Simulation summary

Q: What does DFT (PBEsol) give for the (101) facet of Hf5Fe4Pd (No. 123) (9.1 Å slab)?
A: The γ_surf is 2.74 J/m^2.

Q: What does r2SCAN-L give for Ba2Pd6SiP (No. 166)?
A: The DOS near EF (about ±0.4 eV) is 0.365 states/eV per atom.

Task: estimate the r2SCAN meta-GGA result for the (010) surface of TiAlNb2C4 (C2/m) (4.6 Å film).
Answer: nearest-neighbor distance averaged over all atoms 2.134 angstrom, film thickness measured between the outermost atomic centers 3.151 angstrom and shortest interatomic contact 2.049 angstrom

Task: estimate the r2SCAN meta-GGA result for Sn2SiGe3Se12 (P1).
Answer: formation energy per atom -0.33 eV/atom